DFT results

| compound | symmetry | system | method | work function [eV] |
|---|---|---|---|---|
| Zr4PtAl | I422 | (112) surface | r2SCAN | 3.77 |
| Y2BiO2 | I4/mmm | (105) surface | r2SCAN | 3.71 |
| NiGdSi$_{2}$ | Cmcm | (001)-oriented surface | r2SCAN | 4.07 |
| NiHf$_{3}$Ge$_{3}$ | C2/m | (20$\bar{1}$)-oriented surface, no spin | PBEsol | 4.48 |
| HfCuGe2 | P4/nmm | (112) surface | r2SCAN | 4.56 |
| Al$_{2}$Y | I4$_{1}$/amd | (110)-oriented surface | r2SCAN | 3.87 |
| GaPtZr$_{4}$ | I422 | (111)-oriented surface | r2SCAN | 3.78 |
| IrTi | Cmmm | (111)-oriented surface | r2SCAN | 4.03 |